Task: estimate the optB86b-vdW result for a bilayer of HfSSe (S-Hf-Se from the bottom) on HfSe2 midway between AbC AcB and AbC BaC stacking (sites lettered from the bottom, anions in capitals, strained to a common lattice) (remark: not checked against measurements; sensitive to the choice of valence shells).
Answer: energy relative to AbC AcB stacking 11.59 meV per unit cell and interlayer spacing between the facing atomic planes 3.162 Å

Q: What does r2SCAN+rVV10 give for the band of the rock of BH2 bonded to B and N (one mode per cell) at the reacting site after the step N-H* + B2H6 → N-B2H5* + H2 on β-Si3N4(0001) with 6.0 NH2/nm² and 6.0 NH/nm² (1.5 nm² cell) (remark: not checked against measurements; the product may have lower forms)?
A: The infrared intensity (per cell, field normal to the surface) is 0.3 km/mol.

Q: What does DD-PBE0 on HSE06 geometries give for Au on Zr's site in monoclinic ZrO2 [P21/c] (charge +2, spin 1/2, about C1 symmetry, nucleus: Zr with 7 O at 2.03 to 2.28 Å, 2.17 Å from the atom with the most spin)?
A: The quadrupole coupling eQVzz/h of ⁹¹Zr is -22.2 MHz and the net spin on the atom (in its Voronoi cell) is -0.013 electrons.

Task: estimate the PBEsol result for B_i at the pure edge dislocation, b = (1/2)⟨111⟩, in Nb [Im-3m, #229] (Burgers vector 1/2⟨111⟩, line along ⟨112⟩, glide plane (110), one defect per 8.0 Å of line).
Answer: distance from B to its nearest atom (at the core) 2.25 Å, Löwdin charge of B (at the core) -0.79 e, distance of its best site from the core's centre 0.9 Å and excess Voronoi volume of its best site in the clean core 1.2 %

Task: estimate the HSE06 on r2SCAN geometries result for a Ga atom (neighbours O at 1.81, 1.84, 1.89 and 1.96 Å; nearest metal Zn at 2.78 Å; 2.93 Å from the defect) at interstitial H (charge +1; as a hydroxyl; nearest metals Ga at 2.4 Å, Zn at 2.5 Å, Zn at 2.6 Å, Zn at 2.8 Å and Ga at 2.9 Å) in amorphous GaZnO_x (Ga/Zn = 1/2) (remark: such values missed their lab check; a learned potential made the glass; includes a lasting rearrangement of the glass).
Answer: quadrupole coupling C_Q of ⁷¹Ga 37.8 MHz and field-gradient asymmetry η 0.21

Task: estimate the r2SCAN+rVV10 result for the band of the bend of CH bonded to two C and Cu (mixed with the C-C stretch of CH bonded to two C and Cu; the 4th highest in wavenumber of 8 such; 2 modes per cell) at the reacting site after the step RuCp2 → Ru(C5H5)* + C5H5* on bare (111)-oriented Cu (0.9 nm² cell) (remark: not checked against measurements; the product may have lower forms).
Answer: infrared intensity (per cell, field normal to the surface) 0.0 km/mol

Q: What does r2SCAN on HSE06 geometries give for Au on Si's site next to Se on Si's site in diamond cubic Si [Fd-3m] (charge 0, spin 1/2, about Cs symmetry, nucleus: Au with 3 Si at 2.35 to 2.37 Å and 1 Se at 2.76 Å, part of the defect and with the most spin) (remark: transition-metal guests' couplings missed their lab check; sensitive to the k-mesh; the orbital term is left out, and may be large)?
A: The isotropic ¹⁹⁷Au hyperfine coupling a is -46.5 MHz and the axial ¹⁹⁷Au hyperfine coupling b (A∥ = a + 2b) is 19.8 MHz.

Q: What does r2SCAN on r2SCAN+rVV10 geometries give for a C atom (bonded to 2 H, O and C) of intact adsorbed EtOH on bare amorphous Al2O3 (coverage 0.90 per nm²) (remark: one small patch, and a learned potential made the glass; at best metastable, as a reacted form is lower)?
A: The Bader charge of C (ground state) is 0.42 e, the Bader charge of C (with the core hole, counting its charge) is -0.61 e and the adsorbate's gain of Bader electrons with the core hole (which overstates the charge transfer) is 0.12.

Q: What does r2SCAN on HSE06 geometries give for the Fe–Al complex (FeGa–AlGa) in monoclinic Ga2O3 (charge 0, spin 5/2, on the Ga site with 6 O at a mean 2.00 Å and the Ga site with 6 O at a mean 2.00 Å, about C1 symmetry, nucleus: O with 2 Ga at 1.87 to 2.01 Å, 1 Al at 2.00 Å and 1 Fe at 2.13 Å, 2.13 Å from the atom with the most spin)?
A: The quadrupole coupling eQVzz/h of ¹⁷O is -2.61 MHz and the net spin on the atom (in its Voronoi cell) is 0.080 electrons.

Task: estimate the harmonic transition-state theory on RPBE//rev-vdW-DF2 result for the reaction CH3NH2* → CH3* + NH2* on Sc/Si-terminated ScSi(010) (axes c < a < b).
Answer: log10 of the forward rate constant in s⁻¹ (200 °C) -1.5, log10 of the forward rate constant in s⁻¹ (300 °C) 1.1, log10 of the forward rate constant in s⁻¹ (400 °C) 2.9, log10 of the backward rate constant in s⁻¹ (300 °C, per site at unit coverages) -9.3 and log10 of the reaction probability per collision from the gas (300 °C) -9.8

Q: What does r2SCAN+rVV10 give for a free-standing (101) film of 6 cation layers cut from tetragonal (P42/nmc) Hf0.5Zr0.5O2 (indexed on a 3.6 × 3.6 × 5.2 Å cell, Hf and Zr in alternate planes, 1×2 cell, bare, doped with 2 Y for Hf and 1 O vacancy per 90 Å² cell, dopants in the middle layers) (remark: not checked against measurements)?
A: The solution energy (taking up bixbyite Y2O3 and giving off monoclinic HfO2) is -0.166 eV per Y.

Task: estimate the r2SCAN+rVV10 result for the reaction O-H* + SiMe2(OMe)2 → O-SiMe2(OMe)* + MeOH (first ligand exchange) on α-cristobalite SiO2(101) with 4.9 single silanols per nm² (1.63 nm² cell).
Answer: highest occupied level of the slab (after the step, with any gaseous product gone, relative to vacuum) -7.23 eV, lowest unoccupied level of the slab (after the step, with any gaseous product gone, relative to vacuum) -1.12 eV and change in the cell's outward dipole (after the step, with any gaseous product gone, from the surface before the step) 0.43 e Å

Q: What does rev-vdW-DF2 give for diffusion of the interstitial N along the coincidence interface of NiAl(110) with two sheets of graphene (matched at 9:20 surface cells, rotated by 30°, graphene strained by 0.8% and -1.2%) (remark: the same calculation in r2SCAN missed its lab check; an idealized interface)?
A: The migration barrier (along [001]) is 1.30 eV, the migration barrier (along [1-10]) is 1.29 eV, the migration barrier in the easiest direction minus the bulk's is 0.83 eV and the migration barrier in the easiest direction minus the bulk's, plus the segregation energy is -0.71 eV.

Task: estimate the RPBE on rescaled rev-vdW-DF2 geometries result for Hf in place of one Si atom 2.7 Å below the Si-terminated hexagonal MoSi2(10-11) surface (remark: the same calculation in rev-vdW-DF2 missed its lab check on pure metals).
Answer: substitution energy (Hf taken from solid Hf, Si returned to solid Si) 1.03 eV and segregation energy (from the like site 4.5 Å deep, negative if this site is favored) -0.42 eV

Task: estimate the r2SCAN result for an added W atom in NiSi [Pnma, #62] (having taken the site of one Ni, which it pushed off).
Answer: Bader charge of W 0.15 e, magnetic moment of W 0 μB, relaxation volume 20.7 Å³, shortest W-Si distance 2.39 Å and shortest W-Ni distance 2.73 Å

Task: estimate the r2SCAN+rVV10 result for a freestanding (001)-oriented monoclinic Hf0.5Zr0.5O2 (P21/c) thin film with a thickness of 6 cation layers (Hf and Zr in alternate planes, 2×1 cell, bare, doped with 2 La for Hf and 1 O vacancy per 53 Å² cell, dopants in the middle layers) (remark: not checked against measurements).
Answer: mean change on doping in the bond vectors of cation layer 1 (counted from the face with the higher vacuum level before doping) 0.23 Å, mean change on doping in the bond vectors of cation layer 2 (counted from the face with the higher vacuum level before doping) 0.55 Å, mean change on doping in the bond vectors of cation layer 3 (counted from the face with the higher vacuum level before doping) 0.63 Å, mean change on doping in the bond vectors of cation layer 4 (counted from the face with the higher vacuum level before doping) 0.20 Å, mean change on doping in the bond vectors of cation layer 5 (counted from the face with the higher vacuum level before doping) 0.07 Å and mean change on doping in the bond vectors of cation layer 6 (counted from the face with the higher vacuum level before doping) 0.04 Å

Task: estimate the binary-encounter-Bethe (BEB) theory on G0W0 levels//ωB97X-D3(BJ) result for gaseous RuCp(CO)2 (name: dicarbonyl(cyclopentadienyl)ruthenium) (remark: not checked against measurements).
Answer: peak total electron-impact ionization cross section 24.1 Å² and electron energy at the peak of the ionization cross section 78 eV

Q: What does HSE06 give for the vacancy–C complex (VP–CP) in InP (charge +1, spin 1/2, about Cs symmetry, nucleus: P with 4 In at 2.54 to 2.59 Å, 2.54 Å from the atom with the most spin, mean of 2 alike) (remark: this charge is never the stable one; the isotropic part lacks core polarization)?
A: The principal ³¹P hyperfine value (smallest in size) is 15.2 MHz, the principal ³¹P hyperfine value (middle in size) is 16.9 MHz and the principal ³¹P hyperfine value (largest in size) is 41.7 MHz.

Task: estimate the HSE06 result for an Al atom occupying an Y lattice site (AlY) in bixbyite Y2O3 (charge +2, spin 1, on the Y site with 6 O at a mean 2.28 Å, about C2 symmetry, nucleus: Y with 6 O at 2.21 to 2.37 Å, 2.32 Å from the atom with the most spin, mean of 2 alike) (remark: the isotropic part lacks core polarization).
Answer: isotropic ⁸⁹Y hyperfine coupling a 2.94 MHz and axial ⁸⁹Y hyperfine coupling b (A∥ = a + 2b) -0.06 MHz

Task: estimate the PBEsol on r2SCAN geometries result for an interstitial Sn atom (Sn_i) in V2AlC [P6_3/mmc, #194] (remark: not checked against measurements; it pushes an atom of Al off its site).
Answer: solution energy (against bulk Sn) 4.06 eV

Task: estimate the PBEsol on r2SCAN+rVV10 geometries result for lanthanum substituted on the hafnium site at the 180° domain wall on (010) in ferroelectric Pca2_1 Hf0.5Zr0.5O2 (with the tetragonal pattern kept and the polar layers in register, cations ordered in planes that alternate along c, at -1% biaxial strain across the polar axis, charge -1, defect at (0, 0, 0) of the non-polar parent's cell, one defect per 53 Å² of wall, wall moving with oxygen staying in its cation tetrahedron) (remark: not checked against measurements; the wall slides freely from some places; uncorrected for its images' field, which can attract the wall).
Answer: highest overall climb for the wall to pass the defect (easier direction) 0.445 eV and highest overall climb for the wall to pass the defect (harder direction) 0.611 eV

Q: What does PBEsol give for Ag at the coincidence-site interface formed by Ru(0001) and WC-structure TaN(0001) with N termination (one solute atom per 1.01 nm², matched at 16:13 surface cells, rotated by 13.9°, TaN strained by 2.2% and 2.2%) (remark: not checked against measurements; an idealized interface, with no sites tried inside the TaN)?
A: The segregation energy from a substitutional site in bulk Ru (negative if bound) (most stable site) is -0.89 eV.

Q: What does rev-vdW-DF2 give for a SnS2-supported ZrSSe layer (Se-Zr-S bottom to top) in the registry halfway between AbC AbC and AbC BcA (sites lettered from the bottom, anions in capitals, strained to a common lattice) (remark: not checked against measurements)?
A: The electrostatic potential step (vacuum above minus below) is 62.3 mV.

Task: estimate the optB88-vdW//rev-vdW-DF2 result for the reaction 2 Ni(PF3)4(g) + 3 Al(C2H5)3(g) → Ni2Al3(s) + 8 PF3(g) + 9 C2H4(g) + 9/2 H2(g) (remark: this method missed its lab check, putting depositions too far uphill).
Answer: electronic reaction energy 8.80 eV, reaction free energy with each gas at 1 bar (200 °C) -3.87 eV, reaction free energy with each gas at 1 bar (300 °C) -6.14 eV and reaction free energy with each gas at 1 bar (400 °C) -8.38 eV